First-principles data

crystal	symmetry	method	remark	highest phonon wavenumber at q = 0 (without LO–TO splitting) [cm^-1]
Hf1 Zn5	Cmmm	r²SCAN	without LO-TO splitting	200